We ran SevenNet-0 (machine-learned potential) on Y$_{3}$RuZn$_{2}$ (P4/mmm) and found that its c$_{44}$ is 24.80 GPa, its Poisson's ratio from the Hill-averaged bulk and shear moduli is 0.348, its polycrystalline longitudinal elastic wave velocity v$_{l}$ is 4.152 km s⁻¹, its polycrystalline shear wave velocity is 2.005 km s⁻¹ and its Debye temperature (elastic) is 239.5 K.
We ran TPSS on Hf5Hg (P4/mmm) and found that its atomic volume is 21.6 Å^3/atom.
When Ag5Sn (R32) (on the lattice of Pd5Sn) is calculated with r2SCAN, the intrinsic resistivity at 300 K is 6.0 μΩ·cm.
When rutile GeO$_{2}$ (P4$_{2}$/mnm) is calculated with PBEsol, the frequency of the lowest Γ-point optical mode (negative values denote imaginary frequencies) is 147.6 1/cm.
We ran PET-MAD-S 1.6 (machine-learned potential) on K$_{2}$CaCdSb$_{2}$ (P$\bar{4}$m2) (uniaxial [100] strain of -1.2%) and found that its frequency of the lowest Γ-point optical mode (negative values denote imaginary frequencies) is 69.97 1/cm.
When SrBaNI (P-6m2) is calculated with PBEsol, the computed smallest valence-to-conduction band gap at the same k-point is 1.509 eV.
We ran r2SCAN+SOC on PbGe$_{5}$ (P6$_{3}$mc) and found that its electronic DOS in a window of about ±0.4 eV centered on the Fermi energy is 0.146 states/eV per atom.
When L12 Ni$_{3}$Sn is calculated with r2SCAN+rVV10, the electronic DOS in a window of about ±0.2 eV centered on the Fermi energy is 0.657 states/eV per atom, the ⟨v$_{F}$⟩ is 1.522 10⁵ m/s, the polarization-averaged intraband plasma energy is 1.725 eV and the direction-averaged resistivity scaling figure of merit (ρ$_{0λ}$) is 27.52 10⁻¹⁶ Ω m².